DFT results

Within DFT (r2SCAN), orthorhombic Cu6ZnSn [Cmcm, no. 63] is found to have a net magnetization of 0.0 μB/atom.
monoclinic FeMo3O6 [Pc, no. 7] was studied in r2SCANh, where its net magnetization equals 0.2 μB/atom.
Within r2SCAN+rVV10, Nb2Ni3P4 [P21/m] is found to have a net magnetization of 0.0 μB/atom.
rhombohedral LaCu3O6 [R-3, no. 148] was studied in DFT (r2SCAN), where its net magnetization equals 0.0 μB/atom.
La4NiZr2N7 [Immm] was studied in DFT (r2SCAN), where its net magnetization equals 0.1 μB/atom.
Within DFT (r2SCAN), orthorhombic Mn22GaB6 [Imm2, no. 44] is found to have a net magnetization of 0.4 μB/atom.
Within DFT (r2SCAN), trigonal FeAlGe2 [P-3m1, no. 164] (remark: the magnetic order is undecided) is found to have a net magnetization of 0.1 μB/atom.
Within DFT (r2SCAN), orthorhombic SrScCoRuAg [Pmc2_1, no. 26] is found to have a net magnetization of 0.0 μB/atom.